Simulation summary

monoclinic I4SSb4Se3 (Pm, monoclinic)
functional: DFT-PBEsol
remark: doubtful: the cell and its end members may not have kept one structure
energy of mixing from SbSI and SbSeI in the P21/m structure: 1.035 meV/atom